ZrMoS4 (space group P-3m1), neutral S vacancy (site 3 of 4), 48-atom cell by r²SCAN+rVV10 → average outward movement of the atoms coordinating the defect site 0.026 Å, maximum host-atom displacement Δr_max 0.184 Å
Cd4Hg2S5Te (space group C222), neutral Te-on-S antisite (site 1 of 3), 24-atom cell by r2SCAN meta-GGA → average outward movement of the atoms coordinating the defect site 0.196 Å, maximum host-atom displacement Δr_max 0.255 Å
Sc3GaN (space group Pm-3m, cubic), neutral Vac_N defect, 35-atom cell by r2SCAN meta-GGA → average outward movement of the atoms coordinating the defect site 0.033 Å, maximum host-atom displacement Δr_max 0.034 Å
PdSnSe3 (space group C2/m), neutral Pd vacancy, 30-atom cell by r²SCAN+rVV10 → average outward movement of the atoms coordinating the defect site -0.098 Å, maximum host-atom displacement Δr_max 0.150 Å